Computed values

With PBE0-D3(BJ)//ωB97X-D3(BJ), we obtain for e + WF3(NH2) → NH2 + WF3+ + 2e (dissociative ionization, gas phase) (remark: not checked against measurements; a ground state's spin is unsure) a thermochemical threshold at 0 K of 12.07 eV.
With B2GP-PLYP-D3(BJ)//ωB97X-D3(BJ), we obtain for the gas-phase dissociative electron attachment e⁻ + MoCp2Cl2 → MoCp2Cl⁻ + Cl (remark: not checked against measurements) a thermochemical threshold at 0 K of 1.87 eV.
With ωB97M-V//ωB97X-D3(BJ), we obtain for the dissociative (e,2e) reaction of gas-phase ReO3Cl leading to neutral ReO3 and the Cl⁺ ion (remark: not checked against measurements) a thermochemical threshold at 0 K of 17.07 eV.
Calculations on the ionizing electron–WCl5(OH) collision producing WCl5 + OH⁺ + 2e in the gas phase with PBE0-D3(BJ)//ωB97X-D3(BJ) (remark: not checked against measurements) yield a thermochemical threshold at 0 K of 15.79 eV.
With CCSD(T)//ωB97X-D3(BJ), we obtain for the gas-phase dissociative ionization e⁻ + AlMe2(SiH3) → AlMe2 + SiH3⁺ + 2 e⁻ (remark: not checked against measurements) a thermochemical threshold at 0 K of 11.13 eV.
Calculations on the gas-phase dissociative electron attachment e⁻ + IrCp(CO)(PMe3) → Ir(CO)(PMe3) + Cp⁻ with PBE0-D3(BJ)//ωB97X-D3(BJ) (remark: not checked against measurements) yield a thermochemical threshold at 0 K of 2.25 eV.
Calculations on the gas-phase ion-pair formation e⁻ + [InH3]2 → InH3⁺ (as loosely held pieces) + InH3⁻ + e⁻ with B2GP-PLYP-D3(BJ)//ωB97X-D3(BJ) (remark: not checked against measurements) yield a thermochemical threshold at 0 K of 10.02 eV.
Calculations on the gas-phase dissociative ionization e⁻ + GeMe2F → GeMeF + CH3⁺ + 2 e⁻ with B2GP-PLYP-D3(BJ)//ωB97X-D3(BJ) (remark: not checked against measurements) yield a thermochemical threshold at 0 K of 11.40 eV.
With PBE0-D3(BJ)//ωB97X-D3(BJ), we obtain for electron-impact dissociative attachment of AsH2 gas forming AsH and H⁻ (remark: not checked against measurements) a thermochemical threshold at 0 K of 2.29 eV.
With CCSD(T)//ωB97X-D3(BJ), we obtain for WF2⁺ formation from gas-phase WSF2 (e⁻ + WSF2 → WF2⁺ + S + 2e⁻) (remark: not checked against measurements) a thermochemical threshold at 0 K of 13.90 eV.
With CCSD(T)//ωB97X-D3(BJ), we obtain for dissociative electron capture by gaseous VOF3 to give VF3⁻ and atomic oxygen (remark: not checked against measurements; a large triples correction) a thermochemical threshold at 0 K of 4.25 eV.
With B2GP-PLYP-D3(BJ)//ωB97X-D3(BJ), we obtain for the gas-phase dissociative ionization e⁻ + MoSF2 → MoSF + F⁺ + 2 e⁻ (remark: not checked against measurements; spin-contaminated) a thermochemical threshold at 0 K of 22.66 eV.
With PBE0-D3(BJ)//ωB97X-D3(BJ), we obtain for the gas-phase dissociative ionization e⁻ + IrCp(CO) → IrCp + CO⁺ + 2 e⁻ (remark: not checked against measurements; a ground state's spin is unsure) a thermochemical threshold at 0 K of 17.09 eV.
Calculations on the gas-phase ion-pair formation e⁻ + Hf(OMe)4 → Hf(OMe)3⁺ + OCH3⁻ + e⁻ with r²SCAN-D4//ωB97X-D3(BJ) (remark: not checked against measurements) yield a thermochemical threshold at 0 K of 9.45 eV.
Calculations on the gas-phase dissociative ionization e⁻ + Mo(iPrCp) → Mo + iPrCp⁺ (rearranged) + 2 e⁻ with r²SCAN-D4//ωB97X-D3(BJ) (remark: not checked against measurements) yield a thermochemical threshold at 0 K of 9.07 eV.
Calculations on the gas-phase dissociative electron attachment e⁻ + GaCpMe2 → GaCpMe + CH3⁻ with r²SCAN-D4//ωB97X-D3(BJ) (remark: not checked against measurements) yield a thermochemical threshold at 0 K of 3.02 eV.